Computed values

Formula, System, Functional, Remark, Result
an O vacancy near the interface of nitrided SiO2 on Si(001), "1.2 Å into the amorphous SiO2 from interface 1, total charge 0, reaction: Si-Si + H2 → Si-H + H-Si", r2SCAN+rVV10, one path at one site in one model; not checked against measurements, "energy change from the isolated neutral site and gaseous H₂ to the initial state -0.07 eV; transition-state energy, E_TS, with the bare neutral site and H₂ in the gas phase as the energy zero 2.27 eV; FS energy referenced to the separated reactants, neutral site and gas-phase H₂ 0.13 eV"
host Ga-O bond close to the interface of an amorphous Al₂O₃ film on amorphous InGaZn₄O₇, "0.3 Å into the amorphous InGaZn4O7 from interface 1, total charge 0, reaction: Ga-O + H2 → Ga-H + H-O", r2SCAN+rVV10, one path at one site in one model; an end point may not be fully relaxed; not checked against measurements, "energy change from the isolated neutral site and gaseous H₂ to the initial state 0.98 eV; transition-state energy, E_TS, with the bare neutral site and H₂ in the gas phase as the energy zero 1.96 eV"
an O vacancy near the interface of amorphous Al2O3 on amorphous InGaZnO4, "5.1 Å into the amorphous Al2O3 from interface 2, total charge 0, reaction: the O vacancy + H2 → 2 H on its cations", r2SCAN, one path at one site in one model; not checked against measurements, "energy change from the isolated neutral site and gaseous H₂ to the initial state 0.80 eV; transition-state energy, E_TS, with the bare neutral site and H₂ in the gas phase as the energy zero 1.37 eV; FS energy referenced to the separated reactants, neutral site and gas-phase H₂ -0.29 eV"
"near-interfacial V_O in an amorphous Al₂O₃/In₃GaZn₂O₈ bilayer, both layers amorphous", "1.4 Å into the amorphous Al2O3 from interface 2, total charge 0, reaction: the O vacancy + H2 → 2 H on its cations", RPBE, one path at one site in one model; the reactants have a lower arrangement; not checked against measurements, energy change from the isolated neutral site and gaseous H₂ to the initial state 1.20 eV
regular Si-O bond near the interface of SiO2 on the polar faces of GaN, "1.3 Å into the amorphous SiO2 from interface 1, the Ga face, (0001), of GaN against SiO2, total charge 0, reaction: among the atoms of Si-O + H2, a step that breaks Ga-O and H-H and forms Ga-H and O-H", r2SCAN+rVV10, one path at one site in one model; not checked against measurements, "energy change from the isolated neutral site and gaseous H₂ to the initial state -0.14 eV; FS energy referenced to the separated reactants, neutral site and gas-phase H₂ 0.08 eV"
host Zn-O bond close to the interface of an amorphous SiO₂ film on amorphous InGaZnO₄, "0.6 Å into the amorphous SiO2 from interface 1, total charge 0, reaction: Zn-O + H2 → Zn-H + H-O", r2SCAN, one path at one site in one model; not checked against measurements, "energy change from the isolated neutral site and gaseous H₂ to the initial state -0.04 eV; transition-state energy, E_TS, with the bare neutral site and H₂ in the gas phase as the energy zero 2.39 eV; FS energy referenced to the separated reactants, neutral site and gas-phase H₂ 2.08 eV"
host Hf-O bond close to the interface of an amorphous HfO₂ film on amorphous InGaZn₄O₇, "1.7 Å into the amorphous HfO2 from interface 2, total charge 0, reaction: Hf-O + H2 → Hf-H + H-O", r2SCAN+rVV10, one path at one site in one model; not checked against measurements, "energy change from the isolated neutral site and gaseous H₂ to the initial state 1.88 eV; transition-state energy, E_TS, with the bare neutral site and H₂ in the gas phase as the energy zero 2.19 eV; FS energy referenced to the separated reactants, neutral site and gas-phase H₂ 1.62 eV"
vacant O site near the amorphous SiO₂/monolayer MoS₂ interface, "2.5 Å into the amorphous SiO2 from interface 1, total charge 0, reaction: Si-Si + H2 → Si-H + H-Si", HSE06+D3(BJ), one path at one site in one model; an end point may not be fully relaxed; not checked against measurements, "energy change from the isolated neutral site and gaseous H₂ to the initial state -0.18 eV; transition-state energy, E_TS, with the bare neutral site and H₂ in the gas phase as the energy zero 1.77 eV; FS energy referenced to the separated reactants, neutral site and gas-phase H₂ -1.74 eV"
"near-interfacial V_O in an amorphous HfO₂/SiO₂ bilayer, both layers amorphous", "0.8 Å into the amorphous SiO2 from interface 1, total charge 0, reaction: the O vacancy + H2 → 2 H on its cations", HSE06, one path at one site in one model; the bonds that change differ from those named; may include a change elsewhere in the stack; not checked against measurements, "energy change from the isolated neutral site and gaseous H₂ to the initial state 0.11 eV; transition-state energy, E_TS, with the bare neutral site and H₂ in the gas phase as the energy zero 2.87 eV; FS energy referenced to the separated reactants, neutral site and gas-phase H₂ 0.98 eV"
missing oxygen atom near the interface of o-Hf₀.₅Zr₀.₅O₂(100) on a-SiO₂, "5.0 Å into the amorphous SiO2 from interface 1, total charge 0, reaction: Si-Si + H2 → Si-H + H-Si", HSE06, one path at one site in one model; may include a change elsewhere in the stack; not checked against measurements, "energy change from the isolated neutral site and gaseous H₂ to the initial state 0.04 eV; transition-state energy, E_TS, with the bare neutral site and H₂ in the gas phase as the energy zero 2.13 eV; FS energy referenced to the separated reactants, neutral site and gas-phase H₂ -0.68 eV"
O vacancy near the interface of La-doped HfO2/SiO2 on Si(001), "0.2 Å into the amorphous HfO2 from interface 2, the first interface of SiO2 with HfO2, total charge 0, reaction: the O vacancy + H2 → 2 H on its cations", r2SCAN+rVV10, one path at one site in one model; the bonds that change differ from those named; not checked against measurements, "energy change from the isolated neutral site and gaseous H₂ to the initial state 0.35 eV; transition-state energy, E_TS, with the bare neutral site and H₂ in the gas phase as the energy zero 0.62 eV; FS energy referenced to the separated reactants, neutral site and gas-phase H₂ -0.03 eV"
V_O defect in the interface region of GeO₂ on Ge(001), "5.1 Å into the amorphous GeO2 from interface 2, total charge 0, reaction: Ge-Ge + H2 → Ge-H + H-Ge", r2SCAN, one path at one site in one model; may include a change elsewhere in the stack; not checked against measurements, "energy change from the isolated neutral site and gaseous H₂ to the initial state 0.00 eV; transition-state energy, E_TS, with the bare neutral site and H₂ in the gas phase as the energy zero 1.54 eV; FS energy referenced to the separated reactants, neutral site and gas-phase H₂ -0.90 eV"